DFT results

According to DFT (PBEsol), Ag7Al (space group No. 139) (remark: without LO-TO splitting) has a highest Γ-point phonon frequency of 207 cm^-1.
At the DFT (PBEsol) level, SrGa5 (space group No. 191) (remark: without LO-TO splitting) shows a highest Γ-point phonon frequency of 177 cm^-1.
At the DFT (PBEsol) level, Au5Ag2Cu (space group I4/mmm) (remark: without LO-TO splitting) shows a highest Γ-point phonon frequency of 167 cm^-1.
According to rigid-ion Morse (force field), Ca2Ge3O8 (space group C2/m) (remark: without LO-TO splitting) has a highest Γ-point phonon frequency of 877 cm^-1.
At the DFT (PBEsol) level, ordered Hf0.5Ti1.5Mn (space group No. 123) (remark: without LO-TO splitting) shows a highest Γ-point phonon frequency of 334 cm^-1.
According to DFT (PBEsol), ZrNb3CN3 (space group P3m1) (remark: without LO-TO splitting) has a highest Γ-point phonon frequency of 702 cm^-1.
According to DFT (PBEsol), Rh4Ni5 (space group I4/mmm) (remark: without LO-TO splitting) has a highest Γ-point phonon frequency of 261 cm^-1.
According to PET-OMAD-S (machine-learned potential), Sc3RhIn3Sn2 (space group No. 189) (remark: without LO-TO splitting) has a highest Γ-point phonon frequency of 214 cm^-1.
At the DFT (PBEsol) level, Ba2GaAsP (space group No. 59) (remark: without LO-TO splitting) shows a highest Γ-point phonon frequency of 262 cm^-1.
According to DFT (PBEsol), ZrTiSn (space group I4/mmm) (remark: without LO-TO splitting) has a highest Γ-point phonon frequency of 281 cm^-1.
According to DFT (PBEsol), MgHg4STe4 (space group I-4m2) (remark: without LO-TO splitting) has a highest Γ-point phonon frequency of 266 cm^-1.
At the DFT (PBEsol) level, MoCo2Al (space group No. 225) (remark: without LO-TO splitting) shows a highest Γ-point phonon frequency of 331 cm^-1.
At the DFT (PBEsol) level, Co5CuGa4 (space group No. 123) (remark: without LO-TO splitting) shows a highest Γ-point phonon frequency of 276 cm^-1.
At the DFT (PBEsol) level, Pd5Sn (space group No. 65) (remark: without LO-TO splitting) shows a highest Γ-point phonon frequency of 212 cm^-1.
According to PET-OMAD-S (machine-learned potential), Ta2S3 (space group No. 11) (remark: without LO-TO splitting) has a highest Γ-point phonon frequency of 410 cm^-1.
According to EAM (force field), Pt3Cu4 (space group C2/m) (remark: without LO-TO splitting) has a highest Γ-point phonon frequency of 241 cm^-1.
At the AM05 level, WNi2 (space group No. 191) (remark: without LO-TO splitting) shows a highest Γ-point phonon frequency of 343 cm^-1.
According to PET-OMat-S (machine-learned potential), La2PTe (space group R3m) (remark: without LO-TO splitting) has a highest Γ-point phonon frequency of 247 cm^-1.
According to PET-MAD-S 1.6 (machine-learned potential), Sc5GeTe4 (space group I4/m) (remark: without LO-TO splitting) has a highest Γ-point phonon frequency of 250 cm^-1.
At the PET-OMat-S (machine-learned potential) level, Nb2Ir2In (space group No. 127) (remark: without LO-TO splitting) shows a highest Γ-point phonon frequency of 256 cm^-1.
At the SevenNet-0 (machine-learned potential) level, Co2Ag3Cu (space group No. 156) (remark: without LO-TO splitting) shows a highest Γ-point phonon frequency of 239 cm^-1.
At the DFT (PBEsol) level, In2CoNiSb2 (space group No. 160) (remark: without LO-TO splitting) shows a highest Γ-point phonon frequency of 198 cm^-1.
At the PET-OMAD-S (machine-learned potential) level, HfZr3NbN5 (space group I4mm) (remark: without LO-TO splitting) shows a highest Γ-point phonon frequency of 575 cm^-1.
According to MACE-MPA-0 (machine-learned potential), Mn2Zr2CGe2 (space group No. 139) (remark: without LO-TO splitting) has a highest Γ-point phonon frequency of 449 cm^-1.
At the DFT (PBEsol) level, Sr8N4O (space group No. 216) (remark: without LO-TO splitting) shows a highest Γ-point phonon frequency of 427 cm^-1.
At the DFT (PBEsol) level, La6IrSn2 (space group P-62m) (remark: without LO-TO splitting) shows a highest Γ-point phonon frequency of 131 cm^-1.
According to DFT (PBEsol), V3P (space group I-4) (remark: without LO-TO splitting) has a highest Γ-point phonon frequency of 461 cm^-1.
At the DFT (PBEsol) level, LaAuO3 (space group P21/m) (remark: without LO-TO splitting) shows a highest Γ-point phonon frequency of 621 cm^-1.
At the DFT (PBEsol) level, LaPt2Ge (space group No. 62) (remark: without LO-TO splitting) shows a highest Γ-point phonon frequency of 226 cm^-1.
According to PET-MAD-S 1.6 (machine-learned potential), YScPd2 (space group No. 123) (remark: without LO-TO splitting) has a highest Γ-point phonon frequency of 222 cm^-1.
According to MACE-MPA-0 (machine-learned potential), Hf6GaSb2 (space group No. 189) (remark: without LO-TO splitting) has a highest Γ-point phonon frequency of 207 cm^-1.
According to PET-MAD-S 1.6 (machine-learned potential), Ti2RuSi2 (space group No. 127) (remark: without LO-TO splitting) has a highest Γ-point phonon frequency of 449 cm^-1.